Computed values

DFT (r2SCAN) run on Ti5Se8 [C2/m] finished: Ti–Se nearest-neighbor distance = 2.50 angstrom